Sn-119 Mossbauer data on tetragonal Ga5SnZn in P4/mmm was studied in r²SCAN, where its isomer shift against CaSnO3 or SnO2 (Sn) equals 2.58 mm/s, its quadrupole splitting (Sn) equals 0.18 mm/s, its field gradient Vzz (Sn) equals -2.23 ×10²¹ V/m² and its field gradient's asymmetry (Sn) equals 0.00.